{"compound": "GaAl3As4", "space_group": "R3m, no. 160", "method": "GGA-PBEsol", "remark": "doubtful", "mean electronic dielectric constant ε_∞": 10.56, "direction-averaged n(0)": 3.250, "experiment": "Al0.75Ga0.25As (alloy, F-43m): refractive index = 3.027 (film, at 1550 nm, m-line grating coupling)"}
{"compound": "K2SrNb2O7", "space_group": "I4/mmm, no. 139", "method": "GGA-PBEsol", "mean electronic dielectric constant ε_∞": 4.586, "direction-averaged n(0)": 2.141, "lowest zone-centre optic mode frequency (negative when imaginary) [1/cm]": -33.58}
{"compound": "Al5P2AsSb2", "space_group": "I-4m2", "method": "GGA-PBEsol", "remark": "doubtful", "mean electronic dielectric constant ε_∞": 10.26, "direction-averaged n(0)": 3.203}
{"compound": "cubic Na3SbSe4", "method": "GGA-PBEsol", "remark": "doubtful", "mean electronic dielectric constant ε_∞": 6.578, "direction-averaged n(0)": 2.565}
{"compound": "KSbF6", "space_group": "Fm-3m, no. 225", "system": "under uniaxial strain of +1% in the [001] direction", "method": "GGA-PBEsol", "mean electronic dielectric constant ε_∞": 1.658, "direction-averaged n(0)": 1.288, "signed birefringence (n_ε − n_ω)": -0.002}
{"compound": "RbGaBr6", "space_group": "P1, no. 1", "method": "EV93", "mean electronic dielectric constant ε_∞": 2.906, "direction-averaged n(0)": 1.705}
{"compound": "NaH6PO6", "space_group": "P212121", "method": "N12", "mean electronic dielectric constant ε_∞": 2.150, "direction-averaged n(0)": 1.466, "experiment": "refractive index = 1.4629 (single value)"}
{"compound": "MgPbSSe", "space_group": "P-6m2, no. 187", "system": "(0001)-plane biaxial strain: +1.6%", "method": "GGA-PBEsol", "remark": "doubtful", "mean electronic dielectric constant ε_∞": 10.55, "direction-averaged n(0)": 3.248}
{"compound": "RbAuSe", "space_group": "Cmcm", "system": "+1% biaxial strain in the (001) plane", "method": "GGA-PBEsol", "mean electronic dielectric constant ε_∞": 4.824, "direction-averaged n(0)": 2.196}
{"compound": "CdPbSSe", "space_group": "R3m, no. 160", "system": "using the MgPbSSe cell parameters", "method": "GGA-PBEsol", "remark": "doubtful", "mean electronic dielectric constant ε_∞": 14.83, "direction-averaged n(0)": 3.851}
{"compound": "Ra2Sr2SiGe", "space_group": "P-4m2", "method": "AK13", "mean electronic dielectric constant ε_∞": 8.464, "direction-averaged n(0)": 2.909}
{"compound": "LiTaPtZn", "space_group": "F-43m", "method": "N12", "remark": "doubtful", "mean electronic dielectric constant ε_∞": 22.30, "direction-averaged n(0)": 4.722}